We ran r2SCAN+rVV10 on the etch step (*Si)GeI3 + I2(g) → *SiI + GeI4(g) (I2 breaking the last Ge-Si back bond) on Si(111), with one H on each top Si atom (1.15 nm² cell) and found that its length of the new Si-I bond in the product is 2.48 Å.